Q: What does DFT-LDA give for cation-codoped polar orthorhombic ZrO2 containing Ca (6.25% of cation sites) and Nb (12.5% of cation sites) (zero pressure, one Zr26Nb4Ca2O64 SQS) (remark: not checked against measurements)?
A: The Hill-averaged bulk modulus is 216 GPa and the Hill shear modulus, GH is 101 GPa.

Q: What does r2SCAN meta-GGA give for cation-codoped polar orthorhombic ZrO2 containing Ge (6.25% of cation sites) and Sn (6.25% of cation sites) (zero pressure, one Zr28Ge2Sn2O64 SQS) (remark: not checked against measurements; the polar phase is strongly distorted; uncertain, as one strain is very soft)?
A: The Hill-averaged bulk modulus is 152 GPa and the Hill shear modulus, GH is 67 GPa.

Task: estimate the r2SCAN+rVV10 result for tetragonal ZrO2 (P42/nmc) in which aluminum takes 6.25% of the metal sites by successively filling neighboring metal planes normal to the polar phase's c axis and is compensated by vacancies at 1.56% of the oxygen positions (no applied stress or strain, modeled with a Zr30Al2O63 cell) (remark: not checked against measurements).
Answer: Hill-averaged bulk modulus 183 GPa and Hill shear modulus, GH 63 GPa

Q: What does r2SCAN meta-GGA give for polar orthorhombic (Pca21) HfO2 with Mg on 3.12% of the cation sites, compensating vacancies on 1.56% of the O sites and uncompensated vacancies on 1.56% of the O sites (stress-free, one quasi-random Hf31MgO62 cell) (remark: not checked against measurements)?
A: The Hill-averaged bulk modulus is 212 GPa and the Hill shear modulus, GH is 109 GPa.

Q: What does HSE06 hybrid DFT give for La,F-codoped polar orthorhombic Hf0.5Zr0.5O2 (Pca2₁) with La on 12.5% of cation sites and F on 6.25% of anion sites (zero pressure, one Hf14Zr14La4O60F4 SQS) (remark: not checked against measurements)?
A: The Hill-averaged bulk modulus is 180 GPa and the Hill shear modulus, GH is 90 GPa.

Q: What does DFT-LDA give for cation-codoped polar orthorhombic Hf0.5Zr0.5O2 containing Sc (9.38% of cation sites) and V (9.38% of cation sites) (zero pressure, one Hf13Zr13Sc3V3O64 SQS) (remark: not checked against measurements; uncertain, as one strain is very soft)?
A: The Hill-averaged bulk modulus is 167 GPa and the Hill shear modulus, GH is 81 GPa.

Q: What does r2SCAN meta-GGA give for cation-codoped polar orthorhombic HfO2 containing Sc (12.5% of cation sites) and W (6.25% of cation sites) (zero pressure, one Hf26Sc4W2O64 SQS) (remark: not checked against measurements)?
A: The Hill-averaged bulk modulus is 189 GPa and the Hill shear modulus, GH is 106 GPa.

Task: estimate the GGA-PBEsol result for HfO2 in the polar orthorhombic Pca2_1 structure with Se substituted on 1.56% of the anion sites (no applied stress or strain, modeled with a Hf32O63Se cell) (remark: not checked against measurements).
Answer: Hill-averaged bulk modulus 213 GPa and Hill shear modulus, GH 107 GPa

Task: estimate the GGA-PBEsol result for polar orthorhombic (Pca21) Hf0.5Zr0.5O2 with Al on 6.25% of the cation sites, Ti on 3.12% of the cation sites and compensating vacancies on 1.56% of the O sites (stress-free, one quasi-random Zr15Hf14Al2TiO63 cell) (remark: not checked against measurements; uncertain, as one strain is very soft).
Answer: Hill-averaged bulk modulus 198 GPa and Hill shear modulus, GH 87 GPa

Q: What does DFT-LDA give for polar orthorhombic (Pca21) Hf0.25Zr0.75O2 with Y on 6.25% of the cation sites and compensating vacancies on 1.56% of the O sites (zero pressure, one Zr23Hf7Y2O63 SQS) (remark: not checked against measurements)?
A: The Hill-averaged bulk modulus is 222 GPa and the Hill shear modulus, GH is 103 GPa.

Task: estimate the r2SCAN+rVV10 result for Y+Mo co-substituted HfO2 with the tetragonal P42/nmc structure (cation-site fractions: 12.5% Y, 6.25% Mo) (zero pressure, one Hf26Y4Mo2O64 SQS) (remark: not checked against measurements; the tetragonal cell is distorted, and is tetragonal only on average).
Answer: Hill-averaged bulk modulus 216 GPa and Hill shear modulus, GH 77 GPa